RuHCl(CO)3 on the Al-terminated (100) surface of RuAl
functional: rev-vdW-DF2
remark: some starts fell apart, so it may be short-lived
minimum adsorbate–surface Ru–Al distance: 2.67 Å
minimum adsorbate–surface C–Al distance: 2.12 Å
minimum adsorbate–surface Cl–Al distance: 2.27 Å
minimum adsorbate–surface H–Al distance: 1.85 Å
longest Ru–C bond in the adsorbed species: 2.06 Å
longest C–O bond in the adsorbed species: 1.18 Å

Ru(EtCp)2 adsorbed on bare AlN(10-10), adsorbed without dissociation, 0.59/nm²
functional: r²SCAN+rVV10
remark: partly dissociated, with a bond stretched by over 18%
shortest Ru-Al bond length between adsorbate and surface: 2.63 Å
shortest C-N bond length between adsorbate and surface: 1.47 Å
largest change in ruthenium-carbon bond length on adsorption: 0.513 Å
largest change in carbon-hydrogen bond length on adsorption: 0.119 Å
largest change in C–C bond distance upon adsorption: 0.088 Å